bare Ta(110), surface Ta atom (bonded to H and 10 Ta, and to N and Si of the adsorbate; 0.2 Å above the adsorbate-free surface's top heavy atom) beside reacted trisilylamine (split into H3NSi3 (on Ta) and 6 × H (on Ta)), coverage 0.81 per nm² by r²SCAN ΔSCF on r²SCAN+rVV10 geometries (remark: its lab check passed, but had no case like this; other products may be lower) -> Ta 4f7/2 BE (vs. EF, one-point calibration to experiment) 22.52 eV, Ta 4f7/2 BE shift from the substrate signal 0.95 eV, initial-state component of the Ta 4f7/2 binding energy shift with respect to the substrate line 0.97 eV, final-state term of ΔEB(Ta 4f7/2) relative to the substrate peak -0.02 eV